DFT results

GaN, P–P defect pair (P_N–P_N), charge +1, spin 1/2, about Cs symmetry, nucleus: Ga with 3 N at 1.92 to 1.93 Å and 1 P at 2.23 Å, 2.23 Å from the atom with the most spin, mean of 2 alike by PBEsol on HSE06 geometries (remark: this charge is never the stable one) => quadrupole coupling eQVzz/h of ⁶⁹Ga 8.78 MHz, net spin on the atom (in its Voronoi cell) 0.002 electrons